Computed values

## TiRuAl (Amm2), ε_[001] = +1.5%, uniaxial
PBEsol results
computed energy band gap: 0.0 eV

## MgWO4 (I4_1/a)
r2SCAN results
remark: without LO-TO splitting
highest phonon wavenumber at q = 0 (without LO–TO splitting): 901 cm-1
experimental value: MgWO4 (wolframite, P2/c): highest zone-centre phonon 916.8 cm⁻¹ (298 K, highest Raman-active mode, Ag; infrared modes not listed, Raman spectroscopy)

## L10 NiPt, under +1.5% shear between [001] and [100]
r2SCAN+SOC results
net spin moment: 0.6 Bohr magnetons per atom
experimental value: unstrained NiPt (disordered, Fm-3m): saturation moment per atom 0.25 μB (disordered, vibrating sample magnetometer)

## NaAg3HfO4 (P-43m)
PBEsol results
N(E) within ~0.2 eV of E_F: 0.203 states/eV per atom

## ordered Hf1.5Ti0.5N (Amm2), biaxially strained by -0.5% in the (001) plane
PET-OMAD-S (machine-learned potential) results
volume: 14 Å³/atom

## La2Mo2C3 (C2/m)
optB88-vdW results
remark: doubtful: the average over energy may be far from the value at the Fermi level itself, and can even change the other way
N(E) within ~0.2 eV of E_F: 0.428 states/eV per atom

## TlAgCdS2 (P2/c)
PBEsol results
hole eff. mass (directional harmonic avg.): 0.839 m₀

## C6H22Br4N2Sn (P-1), at 1 GPa
r2SCAN results
electron effective mass m*: 1.02 m₀